Simulation summary

* scandium titanium bismuth oxide Sc2TiBiO6 in R3, no. 146: r2SCAN+rVV10 (remark: doubtful: it includes the strain energy of another functional's geometry) heat of formation -3.06 eV per atom
* Cu4ZnSn in P-1: PET-OMat-S (machine-learned potential) heat of formation 0.00 eV per atom
* iron palladium platinum boride Fe4PdPtB4 in P4/m, no. 83, AFM, alternating (001) planes: HSE06 DOS within ~0.4 eV of EF 0.338 states/eV per atom, maximum local spin moment 3.015 μ_B
* intermetallic ZrPt6Cu in P4/mmm, no. 123, 4 GPa: r²SCAN length of lattice vector a 3.940 Å, length of lattice vector c 7.799 Å, crystal density 18.17 g/cm3, average nearest-neighbor distance 2.746 Å, shortest bond length from Cu to its first coordination sphere 2.732 Å, d_max from Cu to its first coordination shell 2.786 Å
* BaMnSb2O8 in C2/m, no. 12, UUD spin structure: LDA net magnetization 0.08 Bohr magnetons per atom
* zinc indium aluminum telluride Zn3InAlTe6 in R3, no. 146: LDA calculated energy gap 1.00 eV
* intermetallic Sc3Au2Zn4 in C2/m, no. 12: r²SCAN mean distance d_avg of the 3 nearest atoms from the Zn site 2.531 Å
* intermetallic Ru3CoPtNi in P4mm, no. 99: r²SCAN (remark: doubtful: it includes the strain energy of another functional's geometry) heat of formation 0.17 eV per atom
* magnesium indium hafnium oxide MgIn2HfO6 in R-3, no. 148: HSE06 calculated energy gap 4.25 eV
* RbCaSbBr6 in P-31c, no. 163: AM05 total energy with respect to the P312-ordered phase -0.381 meV atom⁻¹
* LaIrSbO6 in P312, no. 149, -3% equibiaxial strain in (0001): r²SCAN average volume per atom 13.7 Å³/atom
* Ru2Ge in P-62m: HISS+SOC average volume per atom 13.8 Å³/atom